Calculated properties

niobium monophosphide (I41md), NbAs-type structure, in shear on (001) along [110], other stresses relaxed
functional: r2SCAN
length of the most stretched Nb–P bond at 0% shear strain: 2.540 angstrom
length of the most stretched Nb–P bond at 1.4% shear strain: 2.548 angstrom
length of the most stretched Nb–P bond at 3.5% shear strain: 2.563 angstrom
length of the most stretched Nb–P bond at 7% shear strain: 2.590 angstrom
length of the most stretched Nb–P bond at 10.5% shear strain: 2.620 angstrom
length of the most stretched Nb–P bond at 14% shear strain: 2.655 angstrom

adsorbate-free Ni(111), N atom (in H3N2; bonded to H and N, and to 2 Ni of the surface) of the adsorbed product of the step N2H4 → NHNH2* + H* (N2H4 dissociates at a bond to H), coverage 1.20 per nm²
functional: r2SCAN+rVV10
remark: the product may have lower forms
N–H bond length: 1.02 angstrom
d(N–N): 1.45 angstrom
shortest adsorbate–surface N–Ni distance: 1.92 angstrom
distance from N to the farthest surface Ni atom bonded to it: 1.95 angstrom
vertical distance above the highest heavy atom of the adsorbate-free surface: 1.6 angstrom

a-HfO2/a-InGa3Zn2O8 stack, O vacancy with added 2 H (charge +2; 5.9 Å into the amorphous InGa3Zn2O8 from the interface; nearest its centre are H at 1.0 Å, O at 1.7 Å and H at 1.8 Å) in a stack
functional: PBEsol on HSE06 geometries
remark: atoms' shifts narrowly missed their lab check; one small model of the interface; includes a wider rearrangement of the stack; atoms move off their sites; the passivant doesn't stay bonded at the defect
initial-state contribution to the defect-induced Ga 2p binding-energy shift of an atom 3.8 Å from the defect's center: 0.25 eV
initial-state contribution to the defect-induced Zn 2p binding-energy shift of an atom 3.8 Å from the defect's center: 0.57 eV
initial-state contribution to the defect-induced O 1s binding-energy shift of an atom 3.9 Å from the defect's center: 0.39 eV
initial-state contribution to the defect-induced O 1s binding-energy shift of an atom 4.1 Å from the defect's center: 0.44 eV
initial-state contribution to the defect-induced Ga 2p binding-energy shift of an atom 4.2 Å from the defect's center: 0.61 eV
initial-state contribution to the defect-induced O 1s binding-energy shift of an atom 4.2 Å from the defect's center: 0.31 eV

freestanding (001)-oriented monoclinic Hf0.5Zr0.5O2 (P21/c) thin film with a thickness of 6 cation layers, Hf and Zr in alternate planes, 2×1 cell, bare, doped with 1 La for Hf and 1 interstitial H per 53 Å² cell, dopants in the outermost cation layer at the face with the lower vacuum level before doping
functional: one-shot HSE06 on r2SCAN+rVV10 orbitals and geometries
remark: the same calculation in r2SCAN+rVV10 missed its lab check
La segregation energy with respect to the middle of the slab (negative values favour segregation): -2.643 eV per La

F on O's site in amorphous In-Ga-Zn oxide (In:Ga:Zn = 2:3:1), at an O site originally bonded to Ga at 1.88 Å, Ga at 2.02 Å, Zn at 2.12 Å, In at 2.22 Å
functional: DD-PBE0
remark: a learned potential made the glass; not checked against measurements; one site in one model; one of its charges may have a lower form; includes a lasting rearrangement of the glass
(1+/1-) level's depth below the conduction band minimum: -0.65 eV

β-gallium sesquioxide (C2/m), Ca–Zr defect pair (Ca_{Ga}–Zr_{Ga}), charge 0, on the Ga site with 6 O at 1.94 to 2.07 Å, atom: O with 2 Ga at 1.85 to 2.01 Å, 1 Zr at 2.11 Å and 1 Ca at 2.35 Å, 2.1 Å from the defect
functional: r2SCAN
O Bader charge q (ground state): -1.34 e
change in O Bader charge relative to the perfect crystal: -0.03 e

O vacancy occupied by a single H atom in amorphous In-Al-Zn-O (In:Al:Zn = 3:1:2), mean over sites, Fermi level at the conduction band minimum, against ½O2 and ½H2
functional: HSE06 (relaxed in HSE06)
remark: a learned potential made the glass; not checked against measurements
formation energy at charge +1: 3.22 eV

cubic strontium titanium trioxide, substitutional Ce on the Ti site (Ce_{Ti})
functional: DD-RSH-CAM
remark: a further charge may be stable; not checked against measurements
only stable charge state: 0.00 e